First-principles data

double perovskite Sr2CoReO6 by r²SCAN -> calculated gap between filled and empty bands at the mesh's k-points, which can be wider than the band gap (0 if under 0.1 eV) 0.39 eV
Li2CoFeF7 (space group Imma) by r²SCAN -> calculated gap between filled and empty bands at the mesh's k-points, which can be wider than the band gap (0 if under 0.1 eV) 0.24 eV